First-principles data

Task: estimate the DFT-PBEsol result for Hf2BN (Cmcm).
Answer: density 13.12 g/cm³, energy above competing phases 41 meV/atom and states at Fermi level 0.26 per eV per atom